a-HfO2 with an OH site density of 6.7 sites/nm², reaction [C2H3O2]* + HfCl4 → Cl* + [C2H3O2]HfCl3* at a full inhibitor layer of acetic acid (bound by AcOH + OH* → C2H3O2* + H2O; 6.7 per nm²), less one molecule per cell,, 1.19 nm² cell, gas at 10 Pa
functional: transition-state theory on optB88-vdW//r²SCAN+rVV10
remark: not checked against measurements; an unconfirmed saddle; one patch of a glass that a learned potential made; with estimated vibrations
Arrhenius Ea of the reaction from the adsorbed state at 250 °C: 1.37 eV
log10 of the surface reaction rate constant relative to the adsorbed state, k in s⁻¹, T = 250 °C: -0.1
log10 of the gross forward rate per site in s⁻¹ at 250 °C, not corrected for the reverse reaction: -0.1

bare TiN(100), reaction Mo(C6H6)2 → C12H11Mo* + H* (by C-H scission, on the surface's metal atoms) at a full inhibitor layer of bis(dimethylamino)dimethylsilane (bound by SiMe2(NMe2)2 → SiC4H12N* + C2H6N*; 1.1 per nm²), less one molecule per cell,, 1.78 nm² cell, gas at 10 Pa
functional: transition-state theory on optB88-vdW//r²SCAN+rVV10
remark: not checked against measurements; its electronic state is in doubt; with estimated vibrations
Arrhenius Ea of the reaction from the adsorbed state at 250 °C: 1.47 eV
log10 of the surface reaction rate constant relative to the adsorbed state, k in s⁻¹, T = 250 °C: -1.4
log10 of the rate constant of the reverse reaction in s⁻¹ at 250 °C: 3.6

a-SiO2 with an OH site density of 4.1 sites/nm², reaction O-H* + Hf(NO3)4 → O-Hf(NO3)3* + HNO3 at a full inhibitor layer of acetic acid (bound by AcOH + OH* → C2H3O2* + H2O; 3.4 per nm²), less one molecule per cell,, 1.45 nm² cell, gas at 10 Pa
functional: transition-state theory on rev-vdW-DF2//r²SCAN+rVV10
remark: not checked against measurements; one patch of a glass that a learned potential made; the slab has a lower form; with estimated vibrations
Arrhenius Ea of the reaction from the adsorbed state at 250 °C: 0.80 eV
log10 of the surface reaction rate constant relative to the adsorbed state, k in s⁻¹, T = 250 °C: 5.4
log10 of the rate constant of the reverse reaction in s⁻¹ at 250 °C: 12.9
log10 of the reactive uptake coefficient at 250 °C: -3.1

β-Si3N4(0001) with 6.0 OH and 6.0 NH per nm², carrying the product of O-H* + MoOF4 → O-MoOF3* + HF, reaction MoOF3* + H2 → MoHOF2* + HF, 1.50 nm² cell, gas at 10 Pa
functional: transition-state theory on r²SCAN+rVV10
remark: not checked against measurements; the precursor's own reaction is doubtful; the slab has a lower form
Arrhenius Ea of the reaction from the adsorbed state at 250 °C: 1.61 eV
log10 A (s⁻¹), reaction from the adsorbed state, 250 °C: 10.8
log10 of the surface reaction rate constant relative to the adsorbed state, k in s⁻¹, T = 250 °C: -4.8
log10 of the rate constant of the reverse reaction in s⁻¹ at 250 °C: 7.2
Ea for desorption of the gaseous product (Arrhenius, 250 °C): 0.70 eV
log10 of the pre-exponential factor for product desorption in s⁻¹ at 250 °C: 16.4

clean ruthenium (0001) surface, reaction [C4H9S]* + HfCl4 → Cl* + [C4H9S]HfCl3 at a full inhibitor layer of butanethiol (bound by BuSH → C4H9S* + ½ H2; 5.7 per nm²), 1.57 nm² cell, gas at 10 Pa
functional: transition-state theory on rev-vdW-DF2//r²SCAN+rVV10
remark: not checked against measurements; from a constrained structure, not a true saddle; the top may be a constrained point on the way into the layer; with estimated vibrations
Arrhenius Ea of the reaction from the adsorbed state at 250 °C: 2.59 eV
log10 of the surface reaction rate constant relative to the adsorbed state, k in s⁻¹, T = 250 °C: -12.0
log10 of the reactive uptake coefficient at 250 °C: -26.7

a-Al2O3 with an OH site density of 7.2 sites/nm², reaction [C3H4F3S]* + MoCl5 → Cl* + [C3H4F3S]MoCl4 at a full inhibitor layer of CF3C2H4SH (bound by CF3C2H4SH + OH* → C3H4SF3* + H2O; 2.7 per nm²), less one molecule per cell,, 1.11 nm² cell, gas at 10 Pa
functional: transition-state theory on r²SCAN+rVV10
remark: not checked against measurements; from a constrained structure, not a true saddle; one patch of a glass that a learned potential made; the products lie above the transition state; the slab has a lower form; with estimated vibrations
Arrhenius Ea of the reaction from the adsorbed state at 400 °C: 0.62 eV
log10 A (s⁻¹), reaction from the adsorbed state, 400 °C: 13.2
log10 of the surface reaction rate constant relative to the adsorbed state, k in s⁻¹, T = 400 °C: 8.5
log10 of the reactive uptake coefficient at 400 °C: 0.0

clean tungsten (110) surface, reaction Hf(NMe2)4 → C8H23HfN4* + H* (by C-H scission; Hf(NMe2)4 = tetrakis(dimethylamido)hafnium) at a full inhibitor layer of butanoic acid (bound by nPrCOOH → C4H7O* + O* + ½ H2; 4.0 per nm²), less one molecule per cell,, 1.48 nm² cell, gas at 10 Pa
functional: transition-state theory on rev-vdW-DF2//r²SCAN+rVV10
remark: not checked against measurements; with estimated vibrations
Arrhenius Ea of the reaction from the adsorbed state at 250 °C: 0.27 eV
log10 of the surface reaction rate constant relative to the adsorbed state, k in s⁻¹, T = 250 °C: 5.9
log10 of the rate constant of the reverse reaction in s⁻¹ at 250 °C: 7.2
log10 of the reactive uptake coefficient at 250 °C: -3.8

clean molybdenum (110) surface, reaction MoO2Cl2 → MoO2Cl* + Cl* at a full inhibitor layer of ethanol (bound by EtOH → C2H5O* + ½ H2; 5.9 per nm²), less one molecule per cell,, 1.54 nm² cell, gas at 10 Pa
functional: transition-state theory on rev-vdW-DF2//r²SCAN+rVV10
remark: not checked against measurements; an unconfirmed saddle; the reference layer relaxed to a lower form; with estimated vibrations
Arrhenius Ea of the reaction from the adsorbed state at 400 °C: 0.05 eV
log10 of the surface reaction rate constant relative to the adsorbed state, k in s⁻¹, T = 400 °C: 12.8
log10 of the rate constant of the reverse reaction in s⁻¹ at 400 °C: 12.3
log10 of the gross forward rate per site in s⁻¹ at 400 °C, not corrected for the reverse reaction: 4.2

bare Cu(111), reaction [C5H7O2]* + Ru(dmbd)(CO)3 → [C5H7O2]Ru(dmbd)(CO)2* + CO (Ru(dmbd)(CO)3 = tricarbonyl(2,3-dimethylbutadiene)ruthenium) at a full inhibitor layer of acetylacetone (enol) (bound by Hacac → C5H7O2* + ½ H2; 2.7 per nm²), 1.48 nm² cell, gas at 10 Pa
functional: transition-state theory on optB88-vdW//r²SCAN+rVV10
remark: not checked against measurements; with estimated vibrations
Arrhenius Ea of the reaction from the adsorbed state at 250 °C: 1.93 eV
log10 of the surface reaction rate constant relative to the adsorbed state, k in s⁻¹, T = 250 °C: -7.5
log10 of the rate constant of the reverse reaction in s⁻¹ at 250 °C: 11.0
log10 of the reactive uptake coefficient at 250 °C: -20.5

amorphous WO3 with an OH density of 4.1 nm⁻², as a model of native W oxide, reaction O-H* + Hf(NMe2)4 → O-Hf(NMe2)3* + HNMe2 (Hf(NMe2)4 = tetrakis(dimethylamido)hafnium) at a full inhibitor layer of trimethoxy(propyl)silane (bound by Si(nPr)(OMe)3 + H* → SiC5H13O2* + CH4O; 2.0 per nm²), 1.46 nm² cell, gas at 10 Pa
functional: transition-state theory on r²SCAN+rVV10
remark: not checked against measurements; from a constrained structure, not a true saddle; its electronic state is in doubt; one patch of a glass that a learned potential made; with estimated vibrations
Arrhenius Ea of the reaction from the adsorbed state at 250 °C: 0.83 eV
log10 A (s⁻¹), reaction from the adsorbed state, 250 °C: 13.4
log10 of the surface reaction rate constant relative to the adsorbed state, k in s⁻¹, T = 250 °C: 5.5

clean cobalt (0001) surface, reaction MoCp2H2 → MoH(C5H5)2* + H* (MoCp2H2 = bis(cyclopentadienyl)dihydridomolybdenum), 0.84 nm² cell, gas at 10 Pa
functional: transition-state theory on r²SCAN+rVV10
remark: this method missed its lab check on sticking probabilities; crowded by its periodic images; the adsorbed molecule has a nearly broken bond
Arrhenius Ea of the reaction from the adsorbed state at 250 °C: 0.24 eV
log10 A (s⁻¹), reaction from the adsorbed state, 250 °C: 12.9
log10 of the surface reaction rate constant relative to the adsorbed state, k in s⁻¹, T = 250 °C: 10.6

hydroxylated m-ZrO2(-111), bridging OH coverage 4.5 nm⁻², reaction O-H* + MoO2Cl2 → O-MoO2Cl* + HCl at a full inhibitor layer of trimethoxy(propyl)silane (bound by Si(nPr)(OMe)3 + H* → SiC5H13O2* + CH4O; 2.3 per nm²), less one molecule per cell,, 1.33 nm² cell, gas at 10 Pa
functional: transition-state theory on ωB97M-V//r²SCAN+rVV10
remark: not checked against measurements; an unconfirmed saddle; with estimated vibrations
Arrhenius Ea of the reaction from the adsorbed state at 400 °C: 0.79 eV
log10 of the surface reaction rate constant relative to the adsorbed state, k in s⁻¹, T = 400 °C: 7.3
log10 of the rate constant of the reverse reaction in s⁻¹ at 400 °C: 8.1
log10 of the reactive uptake coefficient at 400 °C: 0.0